Calculated properties

We ran Boltzmann equation in r2SCAN, with La's mass set to 45 on La2InTe (space group Cmcm, No. 63) (temperature: 300, mass of: La, mass: 45.0) and found that its mean phonon Γ/ω at 300 K (r2SCAN BTE, atomic mass of one species altered) is 0.99 %, its relative coherence contribution to the lattice thermal conductivity at 300 K (BTE, r2SCAN, one element's mass changed) is 1.65 %, its 4-phonon to total scattering rate ratio τ_4ph⁻¹/τ_tot⁻¹ for heat-carrying modes with one element's mass rescaled (phonon BTE, r2SCAN, 300 K) is 11.2 % and its mean free path above which phonons carry half of the heat at 300 K (Boltzmann transport equation, r²SCAN, altered mass for one element) is 67.0 nm.
We ran r2SCAN+rVV10 on NiVTe2 (space group P-3m1) (wavelength: 1550, thickness: 10) and found that its yellowness (b*) is -1, its C*ab is 4, its solar absorptance of a flat surface is 58 % and its T_vis (daylight, 10 nm thick film) is 41 %.
When the (101) surface of Y3Hf2N4 (space group C2/m) is calculated with DFT (r2SCAN), the surface energy γ is 1.49 J m-2.
When Cu2CoTeO6 (space group I212121, No. 24) is calculated with r2SCAN+U, the bulk modulus is 165 GPa.
We ran DFT (r2SCAN) on the (0001) surface of ScCo6Ge6 (space group P6/mmm) and found that its vacuum work function is 5.02 eV.
When alpha-Ga2O3 (space group R-3c) is calculated with DFT (r2SCAN), the phononic thermal conductivity κph parallel to the crystallographic a axis at 300 K from the BTE at the r2SCAN level is 14.19 W/(m K), the κph(300 K) parallel to b from the Peierls–Boltzmann equation at the r²SCAN level is 14.19 W/(m K), the lattice contribution to the c-axis thermal conductivity at 300 K from Boltzmann transport theory at the r2SCAN level is 16.95 W/(m K), the phonon mean free path at 50% cumulative lattice thermal conductivity at 300 K (BTE, r2SCAN) is 60.8 nm, the isotropic average of the lattice thermal conductivity tensor at 300 K without isotopic disorder (phonon Boltzmann equation, r2SCAN meta-GGA) is 15.23 W/(m K) and the four-phonon scattering fraction for heat-carrying modes at 300 K from the Boltzmann transport equation with r2SCAN is 4.7 %. Experiment gives Ga2O3 (β, C2/m) a thermal conductivity of 21 W/(m K).
When B1 magnesium sulfide is calculated with DFT (r2SCAN), the shear modulus of elasticity is 58 GPa and the E-modulus is 139 GPa.
We ran hybrid DFT (HSE06) on chalcopyrite lithium aluminum telluride and found that its computed Eg^dir is 3.08 eV.
We ran r2SCAN, with independent particles on Pd5AlSb (space group Pnma, No. 62) and found that its film extinction coefficient at 365 nm is 2.40 and its film refractive index at 365 nm is 1.79.
When Ag2GaBO4 (space group I-4) is calculated with strained cells' levels (r2SCAN, without spin-orbit coupling), the conduction-band deformation potential is 4.1 eV.
When B2CS (space group I-42d) is calculated with DD-r2SCANH, the energy by which the lowest direct gap exceeds the band gap with the DD-r2SCANH functional is 0.00 eV.
We ran hybrid DFT (HSE06) on NiSnBr6 (space group P-31c, No. 163) and found that its computed Eg^dir is 2.93 eV and its computed Eg (with SOC) is 2.85 eV.